DFT results

crystal & symmetry & method & result \\
\hline
Ca$_2$In$_3$Ir$_2$Zn & Cm & r2SCAN & modulus of rigidity 29.5 GPa; E 77.5 GPa; negative ratio of transverse to axial strain 0.31; volumetric mass density 8.42 g/cc; B 66.7 GPa; universal elastic anisotropy (A$_U$) 1.6 \\
Ca5Al9 & R-3m & r2SCAN & plasma frequency ω$_p$ 3.25 eV; root mean square (RMS) electron velocity on the Fermi surface 4.48 ×10⁵ m/s; product of electrical resistivity ρ and carrier mean free path λ 22.4 ×10⁻¹⁶ Ω m²; plasma frequency along the direction where it is lowest 1.83 eV; ω$_p$,max 3.76 eV; ρ × λ (best axis) 17.3 ×10⁻¹⁶ Ω m² \\
Ag$_2$PSe$_3$ & P2$_1$2$_1$2$_1$ & r2SCAN & stiffness coefficient c$_{44}$ 15.0 GPa; stiffness coefficient c$_{55}$ 10.3 GPa; stiffness coefficient c$_{66}$ 12.8 GPa \\
MgN$_4$Sc$_2$Ta & P2/m & r2SCAN & average partial charge on magnesium by Bader partitioning 1.72 e; average partial charge on scandium by Bader partitioning 1.83 e; average partial charge on tantalum by Bader partitioning 2.37 e; average partial charge on nitrogen by Bader partitioning -1.94 e \\
AuIrRh$_2$ & P4/mmm & r2SCAN & unscreened free-carrier plasma energy ħω_p 6.71 eV; minimum Drude plasma frequency over polarization directions 5.95 eV; plasmonic FOM (−Re ε/Im ε) at 633 nm 0.87; solar absorptance at zero transmittance 21 %; visible light transmittance of a 10 nm film 13 %; spectral width of the hyperbolic regime 0.00 eV \\
MnRh$_4$Zn$_2$Zr & P4/mmm & r2SCAN+SOC & magneto-crystalline anisotropy energy density K$_{MCA}$ 0.60 MJ/m³; magnetic anisotropy energy (MAE) 0.43 meV per magnetic atom \\
AlNiSiY$_2$ & Imm2 & r2SCAN & m(Y) 0.09 μ_B; m(Ni) -0.11 μ_B \\
L12 AgAu3 & Pm-3m & r2SCAN & avg. Bader vol. (Ag) 15.2 Å³; avg. Bader vol. (Au) 18.2 Å³ \\
AlMo$_2$V & Ama2 & r2SCAN & 3d orbital population per V atom (occupied states) 3.9; occupied V 3d band center relative to the Fermi level -1.51 eV; 4d orbital population per Mo atom (occupied states) 5.4; occupied Mo 4d band center relative to the Fermi level -2.22 eV; 3p orbital population per Al atom (occupied states) 2.3; occupied Al 3p band center relative to the Fermi level -2.75 eV \\
B2 IrZr & - & r2SCAN & 4d orbital population per Zr atom (occupied states) 3.0; occupied Zr 4d band center relative to the Fermi level -3.55 eV; 5d orbital population per Ir atom (occupied states) 8.0; occupied Ir 5d band center relative to the Fermi level -3.49 eV \\
Ca(VO)$_2$(PO$_4$)$_2$·4H$_2$O & P1 & r2SCAN+U & stiffness coefficient c$_{11}$ 200 GPa; stiffness coefficient c$_{12}$ 33.9 GPa; stiffness coefficient c$_{13}$ 49.1 GPa; stiffness coefficient c$_{22}$ 209 GPa; stiffness coefficient c$_{23}$ 40.7 GPa; stiffness coefficient c$_{33}$ 110 GPa \\
KPaRb$_2$Se$_4$ & P2/m & r2SCAN+rVV10 & electron density-of-states effective mass 18 m₀; N$_c$ at 300 K 1.9e+21 per cm³; CB1–CB2 separation 0.00 eV; effective mass of holes 1.3 m₀; m$_h$* (DOS) 1.3 m₀; effective valence band density of states (300 K) 3.6e+19 per cm³ \\